- monoclinic RhBr₃ (space group C2/m): vdW-DF2 mean atomic volume 29 Å^3/atom
- orthorhombic ordered Sn₀.₅Ge₀.₅ (space group Pmna), +1% uniaxial strain parallel to [010]: hybrid DFT (HSE06) mean atomic volume 29 Å^3/atom